DFT results

DFT-r2SCAN predicts that Mg4RhBi (space group C2/c) has an electronic density of states at the Fermi level N(EF) of 0.30 per eV per atom.

r²SCAN+rVV10 gives InNpI4 (space group C2/c) a Np–I nearest-neighbor distance of 3.07 Å and an In–I nearest-neighbor distance of 3.42 Å.